Simulation summary

PBEsol predicts that Ag2GeSiTe4 [#39] has a ΔEf of 0.05 eV per atom.

MACE-MPA-0 (machine-learned potential) predicts that AuAlSe2 [I-42d] has a ΔEf of -0.48 eV per atom.